compound  space group  theory  shear modulus [GPa]  Young's modulus [GPa]
Ti5ZnB4N  Pmmm  r2SCAN meta-GGA  164  389
CuTiO3 (copper(II) titanate)  Ibca  r²SCAN+U  76  201
Ti4MgO3  R-3m  r2SCAN meta-GGA  126  309
CsReO4  Pnma  r2SCAN meta-GGA  7  19